Calculated properties

r2SCAN on r2SCAN+rVV10 geometries gives a C atom (in CHF2; bonded to H and 2 F, and to O of the surface) of reacted CF2 (turned into CHF2 (with H from the slab, on Hf and O)) on amorphous HfO2 bearing 6.7 OH groups per square nanometer (at a coverage of 0.84/nm²) (remark: one small patch, and a learned potential made the glass; other products may be lower) a ground-state q_Bader(C) of 1.72 e, a Bader charge on C in the core-hole state, including the charge of the hole of 0.66 e and a number of electrons gained by the adsorbate on core-hole formation from Bader analysis, which overestimates the charge transfer of 0.85.
HSE06//r2SCAN+rVV10 gives originally adsorbate-free Si(111) in the (2×2) adatom/rest-atom reconstruction, with 2.6 Br nm⁻² added by adsorption (1.53 nm² supercell) (remark: r2SCAN+rVV10 missed its lab check on level shifts) a valence band edge of the top half of the slab, referenced to the vacuum level of -5.22 eV and a local LUMO energy in the slab's upper half (vacuum level as zero) of -4.37 eV.